| Formula | Symmetry | Method | SnGeBi₄Te₈–SnGeSb₄Te₈ mixing energy (Cm endmembers as reference) [meV per atom] |
|---|---|---|---|
| ordered Sn₀.₅Ge₀.₅BiSbTe₄ | Cm, monoclinic | PBE+D3(BJ) | 2.837 |